Am5V2O12 [No. 12]; r2SCAN+U; net moment: 1.53 μB/atom
C17H15ClO3S [No. 2]; DFT-HSE06; calculated least direct gap: 4.25 eV; calculated band gap with spin-orbit coupling: 4.22 eV
Au5In2Ga [P1]; DFT-r2SCAN; interband ε2 (3 eV): 7.8; interband ε2 (5 eV): 4.4
chromium antimony trisulfide [No. 11]; r2SCAN+rVV10; other spins edge below the valence band top: 0.08 eV; other spins edge above the conduction band bottom: 0.44 eV
Sn3SeS3 [P21/m]; r2SCAN+rVV10; interband ε2 (0.5 eV): 1.9; interband ε2 (0.75 eV): 2.0; interband ε2 (1 eV): 1.4; interband ε2 (1.25 eV): 2.7; interband ε2 (1.5 eV): 3.7; interband ε2 (2 eV): 4.7
LaCuMg2S4 [No. 63]; DFT-r2SCAN; elastic constant (C44): 25.4 GPa; elastic constant (C55): 41.0 GPa; elastic constant (C66): 38.0 GPa
Ag2In2TeS3 [C2]; r2SCAN+rVV10; electrons per atom (filled shells, Ag 4d): 9.8; band centre from the valence band top (filled shells, Ag 4d): -3.21 eV; electrons per atom (filled shells, In 5s): 1.0; band centre from the valence band top (filled shells, In 5s): -6.55 eV; electrons per atom (filled shells, In 5p): 1.6; electrons per atom (filled shells, Te 5s): 1.7
PtAg4 [R-3m]; DFT-r2SCAN; unscreened plasma energy of free electrons: 7.54 eV; least unscreened plasma energy over polarisations: 6.24 eV; plasmonic quality −ε1/ε2 at 633 nm: 1.9; sunlight absorbed by an opaque piece: 21 %; daylight through a 10 nm film: 43 %; width of hyperbolic range: 0.00 eV